HgAg₂F₅ (C2/c) was studied in r²SCAN, where its magnetization M equals 0.00 μB/atom.